tetragonal Fe-Pd-Ni compound FePd$_{4}$Ni$_{4}$ (space group I4/mmm), +3% (110) biaxial strain by PET-OMat-S (machine-learned potential) -> energy relative to the unstrained cell 11.55 meV/atom, mean in-plane stress, positive in tension 4.382 GPa
orthorhombic BaAl$_{2}$B$_{2}$O$_{7}$ (space group Cmcm) by HSE -> volume 12 Å³/atom
In2SbSe (space group R-3m) by BLYP -> density of states within about 0.2 eV of the Fermi level 0.349 states/eV per atom, mean Fermi velocity 8.821 10⁵ m/s
Mo2SbTe3 (space group P-3m1) by vdW-DF2 -> density of states within about 0.4 eV of the Fermi level 0.786 states/eV per atom
C2N2O6S2 (space group C2/c) by r2SCAN+D3(BJ) (remark: doubtful) -> mean electron effective mass 4.39 m_e
cubic Ta-Ni compound Ta$_{3}$Ni (space group Pm$\bar{3}$n) by r²SCAN (remark: without LO-TO splitting) -> highest zone-center phonon frequency 274 cm-1
orthorhombic Au-In-Bi compound Au$_{2}$In$_{3}$Bi$_{2}$ (space group Fmm2) by SevenNet-0 (machine-learned potential) (remark: doubtful: it relaxed to a cell whose proportions differ from the given one's by over 8%) -> volume 26 Å³/atom
monoclinic W$_{2}$Mo$_{2}$NbCrC$_{6}$ (space group Cm), -1.2% (001) biaxial strain by PET-OMAD-S (machine-learned potential) -> volume 10 Å³/atom
rhombohedral palladium telluride (Pd$_{6}$Te) (space group R$\bar{3}$m) by GGA-PBEsol (remark: without LO-TO splitting) -> highest zone-center phonon frequency 214 cm-1
α-sodium monouranate, +3% shear deformation between [100] and [010] by r²SCAN -> energy relative to the unstrained cell 1.164 meV/atom, shear stress 0.898 GPa
rhombohedral La$_{4}$AsSe$_{3}$ (space group R$\bar{3}$m), cell parameters taken from La$_{4}$AsTe$_{3}$ by r²SCAN (remark: doubtful: the k-mesh, or the interpolation on it, may be too coarse) -> density of states within about 0.2 eV of the Fermi level 0.560 states/eV per atom
orthorhombic Ti-Au compound Ti$_{2}$Au$_{3}$ (space group Cmcm) by PET-OMat-S (machine-learned potential) -> bulk modulus 140 GPa
tetragonal Zr-Ir-Au compound ZrIr$_{2}$Au (space group P4/mmm), +2% strain along [001], no Poisson relaxation by r²SCAN (remark: doubtful) -> energy relative to the unstrained cell 7.238 meV/atom
cubic barium bismuth nitride (BaBiN$_{3}$) (space group Pm$\bar{3}$m) by r²SCAN -> volume 17 Å³/atom
rhombohedral Sc-Ag-Li-Al compound Sc$_{4}$Ag$_{2}$LiAl (space group R$\bar{3}$m) by PET-OMat-S (machine-learned potential) -> shear modulus (Hill average) 27.68 GPa, Young's modulus (Hill average) 72.68 GPa, elastic constant C11 116.9 GPa, elastic constant C12 46.90 GPa, elastic constant C13 33.32 GPa, elastic constant C33 122.7 GPa
rhombohedral lithium silver lead chloride (LiAgPb$_{2}$Cl$_{6}$) (space group R3) by GGA-PBEsol -> lattice constant a 6.992 Å, lattice constant c 18.09 Å, density 4.827 g/cm³, mean distance to the nearest neighbour 2.624 Å